Simulation summary

r²SCAN gives the (110) face of Zr3Pd5 [No. 123] (4.9 Å film) a density of states within about 0.2 eV of the Fermi level of 0.779 states/eV per atom.